CH3C(CH3)O adsorbate on Ir(111)
functional: RPBE//rev-vdW-DF2
remark: the same calculation in rev-vdW-DF2 missed its lab check
E_ads (negative if bound): 0.49 eV
E_f [CH4(g)/H2O(g)/H2(g) reference]: 3.67 eV

Ti(C6H6)2(ads) on Si-terminated TiSi2(111), C54 phase
functional: rev-vdW-DF2
remark: this method missed its lab check on binding energies
adsorption free energy in the harmonic approximation at 200 °C and 10 Pa: 0.31 eV
adsorption free energy in the harmonic approximation at 300 °C and 10 Pa: 0.58 eV
adsorption free energy in the harmonic approximation at 400 °C and 10 Pa: 0.84 eV

In-Ga-Zn oxide (amorphous, 2:2:1 metal atomic ratio), In atom (bonded to 5 O; 2.75 Å from the defect) at interstitial H (charge +1; as a hydroxyl; nearest metals Ga at 2.3 Å, Ga at 2.4 Å, Ga at 2.6 Å, Zn at 2.7 Å and In at 2.7 Å)
functional: HSE06 on r²SCAN geometries
remark: such values missed their lab check, which had only other elements; a learned potential made the glass; the sign means little, as η is near 1
quadrupole coupling constant C_Q of ¹¹⁵In: -121 MHz

polar orthorhombic (Pca21) HfO2 with Lu on 3.12% of the cation sites and Ta on 3.12% of the cation sites, zero stress, one Hf30LuTaO64 SQS supercell, coherent switching, oxygen moving across the cation planes, Pbcm pathway
functional: r²SCAN+rVV10
remark: this method missed its lab check; real films switch at far lower fields
Ec,int from the path's maximum slope, forward direction: 18.5 MV/cm
Ec (intrinsic, max. path slope, backward): 18.8 MV/cm